DFT results

A C atom (in C2H6In; bonded to 3 H and In; one of 2 alike) of the adsorbed product of the step InMe3 → InMe2* + Me* on O(2×1)/Mo(110) with threefold-hollow adsorption at θ_O = 0.5 (coverage 0.89 per nm²) was studied in r²SCAN ΔSCF on r²SCAN+rVV10 geometries (remark: its lab check passed, but had no case like this; the product may have lower forms), where its C 1s core-level binding energy relative to E_F (calibrated against one experimental peak) equals 284.10 eV.